Computed values

* As1 In3 Sb2 [#164], P-3m1 order with 17% unlike pairs: r²SCAN DOS near EF (about ±0.4 eV) 0.496 states/eV per atom, relative energy vs. the P-3m1 ordering with 33% heteroatomic pairs -1.048 meV atom⁻¹
* Au3 Co2 Cu5 Fe2 [#8], -0.5% biaxial strain in the (001) plane: HSE DOS near EF (about ±0.4 eV) 0.264 states/eV per atom, spin polarization near the Fermi level -15.61 %, largest on-site spin moment 3.253 Bohr magnetons
* Ta6W5Nb [Immm], -1.5% biaxial strain in the (001) plane: HISS DOS near EF (about ±0.4 eV) 0.702 states/eV per atom, direction-averaged in-plane stress σip (positive for tension) -4.786 GPa
* As1 Se3 Sn2 Te1 [#5], on the lattice of Sn2SbTeSe3: r²SCAN DOS near EF (about ±0.4 eV) 0.335 states/eV per atom
* Al1 As1 B5 P5 [#156], +1.5% uniaxial strain along [11-20]: GGA-PBEsol DOS near EF (about ±0.4 eV) 0.113 states/eV per atom, strain energy 1.847 meV atom⁻¹, stress along the uniaxial loading direction (positive for tension) 3.360 GPa
* Re2 Se5 Sn2 Te3 [#156]: rev-vdW-DF2 DOS near EF (about ±0.4 eV) 0.605 states/eV per atom
* Ge1 Ni2 Sb1 Zr2 [#122]: SOGGA11 DOS near EF (about ±0.4 eV) 0.407 states/eV per atom
* Co6 Si5 Ti1 [#65]: GGA-PBEsol DOS near EF (about ±0.4 eV) 0.763 states/eV per atom, spin polarization near the Fermi level -4.45 %, largest on-site spin moment 0.236 Bohr magnetons
* Ge1 Si8 Sn3 [#8], -2.25% uniaxial strain along [001]: MS2 DOS near EF (about ±0.4 eV) 0.077 states/eV per atom
* MnNi2 [P21/m]: r²SCAN (remark: doubtful: the cell isn't fully relaxed) DOS near EF (about ±0.4 eV) 1.059 states/eV per atom, spin polarization near the Fermi level -9.28 %, largest on-site spin moment 3.650 Bohr magnetons
* Nb2Co3NiSi6 [R3m]: r²SCAN DOS near EF (about ±0.4 eV) 0.345 states/eV per atom
* As4 Zr5 [#193]: rSCAN DOS near EF (about ±0.4 eV) 0.528 states/eV per atom
* Mo9 Ta3 W4 [#221]: r2SCAN-L DOS near EF (about ±0.4 eV) 0.456 states/eV per atom
* Ge6 Si1 Sn5 [#156], -3% biaxial strain in the (0001) plane, other dimensions held: AM05 DOS near EF (about ±0.4 eV) 0.099 states/eV per atom, strain energy 22.70 meV atom⁻¹, direction-averaged in-plane stress σip (positive for tension) -4.675 GPa
* Co1 Cu2 Ga1 Se4 [#42], spins parallel: AM05 DOS near EF (about ±0.4 eV) 0.596 states/eV per atom, spin polarization near the Fermi level -15.03 %, largest on-site spin moment 1.947 Bohr magnetons
* C4 N5 S3 [#2], +1% uniaxial strain along [010]: rVV10 DOS near EF (about ±0.4 eV) 0.184 states/eV per atom, strain energy 0.089 meV atom⁻¹, stress along the uniaxial loading direction (positive for tension) 0.255 GPa
* Co3PdPt2 [Amm2], spins alternating (010) planes: r²SCAN DOS near EF (about ±0.4 eV) 0.903 states/eV per atom, largest on-site spin moment 2.149 Bohr magnetons
* C1 Hf4 O1 [#74]: AM05 DOS near EF (about ±0.4 eV) 0.589 states/eV per atom
* As5 Bi2 Ga6 In1 [#44]: vdW-DF-cx DOS near EF (about ±0.4 eV) 0.078 states/eV per atom
* Al1 N6 W5 [#156]: GGA-PBEsol DOS near EF (about ±0.4 eV) 0.559 states/eV per atom, Voigt–Reuss–Hill shear modulus 80.38 GPa, polycrystalline Young's modulus (Hill) 221.1 GPa, C11 369.6 GPa, C12 221.8 GPa, C13 228.9 GPa
* Se1 Te1 Zr1 [#1], P1 order with 58% unlike pairs: r²SCAN DOS near EF (about ±0.4 eV) 0.237 states/eV per atom
* Be5 Fe1 [#216], spins ferromagnetic: HSE DOS near EF (about ±0.4 eV) 0.212 states/eV per atom, spin polarization near the Fermi level -52.82 %, largest on-site spin moment 2.431 Bohr magnetons
* IrMn [P4/mmm], +3.6% shear strain between [110] and [001]: BLYP+SOC DOS near EF (about ±0.4 eV) 1.000 states/eV per atom, largest on-site spin moment 2.009 Bohr magnetons, max. abs. orbital moment on a single atom 0.096 Bohr magnetons
* Fe3Pt2PdNi6 [Pmm2]: DFT-LDA DOS near EF (about ±0.4 eV) 1.075 states/eV per atom, spin polarization near the Fermi level -54.66 %, largest on-site spin moment 2.864 Bohr magnetons
* Nb2Mn3Rh [P63/mmc]: HSE DOS near EF (about ±0.4 eV) 0.589 states/eV per atom
* MoMnAs [P-43m], +1.5% uniaxial strain along [110]: r²SCAN DOS near EF (about ±0.4 eV) 0.403 states/eV per atom, strain energy 2.057 meV atom⁻¹, stress along the uniaxial loading direction (positive for tension) 2.879 GPa
* Pt2CoPdNi4Si4 [Pmm2]: r2SCAN+SOC DOS near EF (about ±0.4 eV) 0.341 states/eV per atom
* Sb6 Sc1 Y5 [#12], +0.75% biaxial strain in the (001) plane: GGA-PBEsol DOS near EF (about ±0.4 eV) 0.178 states/eV per atom, strain energy 0.846 meV atom⁻¹, direction-averaged in-plane stress σip (positive for tension) 0.657 GPa
* Ba3La6CoCu2 [P-31m], P-31m order with 67% unlike pairs: r²SCAN DOS near EF (about ±0.4 eV) 1.500 states/eV per atom
* Mo4Au3O12 [Im-3], +2% biaxial strain in the (001) plane, other dimensions held: SOGGA DOS near EF (about ±0.4 eV) 0.301 states/eV per atom
* Ba1 O6 Ru1 Sb2 Sr2 [#156]: OFR2 DOS near EF (about ±0.4 eV) 0.335 states/eV per atom
* Ag3 Au1 Ca1 In2 Mg1 [#166]: DFT-LDA DOS near EF (about ±0.4 eV) 0.315 states/eV per atom